DFT results

compound; system; theory; remark; result
AlN in the flat-layer P6_3/mmc-type hexagonal structure (planarity imposed), with Mg on 12.5% and Mo on 4.17% of cation sites; stress-free, one quasi-random Al40Mg6Mo2N48 cell; r2SCAN+rVV10; the same calculation in HSE06 missed its lab check; computed bandgap (counting any defect levels) 0.62 eV
gas-phase reaction InH2(SH) → InH2 + SH; -; ωB97M(2)//PBE0-D3(BJ); not checked against measurements; BDE at 298 K 334.1 kJ/mol
TiN(111), with a full layer of O in the places of the next N; "surface O atom (bonded to 3 Ti; level with the surface's top heavy atom; one of 12 alike)"; r2SCAN ΔSCF on r2SCAN+rVV10 geometries; "its lab check passed, but had no case like this; an idealized termination"; O 1s core-level binding energy relative to EF (calibrated against one experimental peak) 529.99 eV
the gas-phase reaction Hf(N(CH3)2)3Cp + cyclo[OSiH2OSiH2] → Hf(OSiH2OSiH2N(CH3)2)(N(CH3)2)2Cp; "second reactant: a molecular model of a siloxane ring of two Si; surface modeled: silica"; transition-state theory with Eckart tunneling on ωB97M-V//ωB97X-D3(BJ); "not checked against measurements; in ωB97M-V at 300 °C it's limited by collisions, so only an upper bound; overstated, as the saddle lies below the reactants"; "log₁₀ of the rate coefficient in cm³ molecule⁻¹ s⁻¹ at 100 °C in the high-pressure limit -9.6; log₁₀ of the rate coefficient in cm³ molecule⁻¹ s⁻¹ at 200 °C in the high-pressure limit -9.5; log₁₀ of the rate coefficient in cm³ molecule⁻¹ s⁻¹ at 300 °C in the high-pressure limit -9.5; log₁₀ of the rate coefficient in cm³ molecule⁻¹ s⁻¹ at 400 °C in the high-pressure limit -9.5"
gas-phase reaction SiH3(CH2SiMe3) → SiH2 + SiMe4; -; ωB97M-V//PBE0-D3(BJ); -; "reaction enthalpy change, ΔH_rxn (298 K) 230.3 kJ/mol; ΔrG (298 K, 1 bar) 190 kJ/mol; ΔrG (500 K, 1 bar) 161 kJ/mol; ΔrG (700 K, 1 bar) 132 kJ/mol"
surface decomposition of C2H4* to CH2CH* + H* on the Al termination of θ-CuAl2(001); -; harmonic transition-state theory on optB88-vdW//rev-vdW-DF2; the same calculation in rev-vdW-DF2 missed its lab check on barriers; "log10 of the forward rate constant in s⁻¹ at 200 °C -0.5; log10 of the forward rate constant in s⁻¹ at 300 °C 1.9; log10 of the forward rate constant in s⁻¹ at 400 °C 3.6; log10(k_rev/s⁻¹) at 300 °C, per site at unit coverages 1.1; log10 of the reaction probability per incident gas molecule at 300 °C -4.3"
surface dissociation step AlClI3* + * → AlI3* + Cl* on Al/Ir-terminated IrAl(110); -; optB88-vdW//rev-vdW-DF2; "the same calculation in rev-vdW-DF2 missed its lab check; a bond is so stretched that an adsorbate may be little more than its pieces; the path may rise further; the barrier may be far too high, as the path may not begin at the reactant's lowest pose; only an estimate, as no saddle converged"; forward barrier Ea,fwd, referenced to the adsorbed reactant 1.34 eV
decomposition of adsorbed CHC(O)CHCO to adsorbed OCCHCO and adsorbed CH on the Co(0001) surface; -; harmonic transition-state theory on optB88-vdW//rev-vdW-DF2; the same calculation in rev-vdW-DF2 missed its lab check on barriers; "log10 of the forward rate constant in s⁻¹ at 200 °C 9.4; log10 of the forward rate constant in s⁻¹ at 300 °C 10.1; log10 of the forward rate constant in s⁻¹ at 400 °C 10.5; log10(k_rev/s⁻¹) at 300 °C, per site at unit coverages 6.3"